| compound | space group | method | result | observed |
|---|---|---|---|---|
| rhombohedral CsGeI3 | - | r²SCAN+rVV10 | electron density-of-states effective mass 0.35 m_0; minimum directional electron effective mass 0.15 m_0; heaviest principal electron mass 0.39 m_0; energy of the next band above the CBM at the same k-point, relative to the CBM 0.29 eV; valence-band DOS effective mass 0.12 m_0; smallest principal effective mass of holes 0.10 m_0 | - |
| orthorhombic In2SrO4 | Pnma, No. 62 | r2SCAN meta-GGA | electron density-of-states effective mass 0.27 m_0; minimum directional electron effective mass 0.26 m_0; heaviest principal electron mass 0.30 m_0; energy of the next band above the CBM at the same k-point, relative to the CBM 1.93 eV; valence-band DOS effective mass 15.55 m_0; smallest principal effective mass of holes 2.70 m_0 | - |
| PbBr2 | Pnnm | r²SCAN+rVV10 | electron density-of-states effective mass 0.68 m_0; minimum directional electron effective mass 0.33 m_0; heaviest principal electron mass 0.59 m_0; energy of the next band above the CBM at the same k-point, relative to the CBM 0.14 eV; valence-band DOS effective mass 1.69 m_0; smallest principal effective mass of holes 0.89 m_0 | - |
| rhombohedral BP | R3m, No. 160 | r2SCAN meta-GGA | electron density-of-states effective mass 1.62 m_0; minimum directional electron effective mass 0.24 m_0; heaviest principal electron mass 1.18 m_0; energy of the next band above the CBM at the same k-point, relative to the CBM 1.12 eV; valence-band DOS effective mass 0.738 m_0; smallest principal effective mass of holes 0.358 m_0 | BP (zincblende, F-43m): electron mass 0.67 m_e (300 K) |
| monoclinic Sb2AsO8P | P2_1/m, No. 11 | r2SCAN meta-GGA | electron density-of-states effective mass 3.67 m_0; minimum directional electron effective mass 0.64 m_0; heaviest principal electron mass 2.72 m_0; energy of the next band above the CBM at the same k-point, relative to the CBM 0.04 eV; valence-band DOS effective mass 2.36 m_0; smallest principal effective mass of holes 0.49 m_0 | - |
| trigonal Sn2K3GeSb3 | P3m1, No. 156 | r²SCAN+rVV10 | electron density-of-states effective mass 0.20 m_0; minimum directional electron effective mass 0.10 m_0; heaviest principal electron mass 1.30 m_0; energy of the next band above the CBM at the same k-point, relative to the CBM 0.96 eV; valence-band DOS effective mass 1.08 m_0; smallest principal effective mass of holes 0.16 m_0 | - |
| Si17N21 | C2/m | r2SCAN meta-GGA | electron density-of-states effective mass 1.73 m_0; minimum directional electron effective mass 0.88 m_0; energy of the next band above the CBM at the same k-point, relative to the CBM 0.23 eV; valence-band DOS effective mass 6.24 m_0; smallest principal effective mass of holes 1.73 m_0; vertical energy spacing from the valence band edge to the next band below 0.00 eV | - |
| 3R-GaSe | - | r²SCAN+D4 | electron density-of-states effective mass 0.23 m_0; minimum CB to CB+1 separation ΔE_min around the CBM 0.58 eV; minimum directional electron effective mass 0.20 m_0; heaviest principal electron mass 0.24 m_0; energy of the next band above the CBM at the same k-point, relative to the CBM 1.21 eV; valence-band DOS effective mass 0.76 m_0 | GaSe (phase not stated): electron mass 0.5 m_e (in the basal plane, indirect-gap conduction band minimum) |